DFT results

| Formula | Symmetry | System | Theory | 50% quantile of the κ_L-weighted phonon frequency distribution for a 100 nm grain size [1/cm] | 90% quantile of the κ_L-weighted phonon frequency distribution for a 100 nm grain size [1/cm] |
|---|---|---|---|---|---|
| orthorhombic Ba2GeSe4 | Ama2 | absolute temperature 300 K | r²SCAN+rVV10 | 31 | 106 |
| monoclinic La2O5Se2Ti2 | C2/m | absolute temperature 300 K | r2SCAN meta-GGA | 78 | 286 |
| monoclinic ScOF | P21/c | at 300 K | r2SCAN meta-GGA | 141 | 420 |
| orthorhombic AlBa3O4 | Pnma | absolute temperature 300 K | r2SCAN meta-GGA | 44 | 174 |
| orthorhombic thorium diselenide | Pnma | absolute temperature 600 K | r²SCAN+rVV10 | 43 | 142 |
| tetragonal AgCdCuS4Si | I-4 | absolute temperature 300 K | r2SCAN meta-GGA | 35 | 74 |
| double perovskite Ca2CoO6W | - | absolute temperature 300 K | r²SCAN+U | 81 | 270 |
| tetragonal NbO6RuSr2 | I4/m | absolute temperature 300 K | r2SCAN meta-GGA | 132 | 315 |